Simulation summary

NbW2MoS8 [P3m1], Mo_W× defect (site 1 of 2), 36 atoms per supercell
functional: GFN1-xTB (tight binding)
density of electronic states g(E) within roughly 0.4 eV on either side of the Fermi level: 0.252 states/eV per atom

Li4BaP2 (110) [I41/amd], 4.9 Å thin film
functional: DFT-PBEsol
avg. NN distance rNN: 2.452 angstrom
film thickness measured between the outermost atomic centers: 3.369 angstrom
shortest interatomic distance: 2.267 angstrom

vacancy-ordered double perovskite Cs2SnI6 (111), 6.7 Å thin film
functional: PBEsol+D3
conduction band minimum below the vacuum level: 5.12 eV

SrS, thin (110)-oriented layer, thickness of about 8 Å, with substitution of the outermost Sr by Ba
functional: HSE06@PBE
calculated band gap: 2.98 eV

KC (100) [Immm], 4.7 Å thin film
functional: DFT-PBEsol
IP: 3.63 eV

ordered Ni2Ge0.5Si0.5 (100) [Pmn21], 3.7 Å thin film
functional: DFT-PBEsol
density of electronic states g(E) within roughly 0.2 eV on either side of the Fermi level: 0.956 states/eV per atom

ordered Ga0.75Al0.25As (11-20) [P3m1], 6.1 Å thin film
functional: PBE0@PBE
calculated smallest valence-to-conduction band gap at the same k-point: 2.190 eV
experiment: Ga0.75Al0.25As (alloy, F-43m): band gap = 1.81 eV (film, 300 K, direct, reflectivity)

NaLiTa2O6 [R3], V_Ta× defect (site 1 of 2), 40 atoms per supercell
functional: DFT-PBE
mean radial displacement of the defect's first coordination shell (positive outward): 0.223 angstrom
max. displacement of host atoms: 0.593 angstrom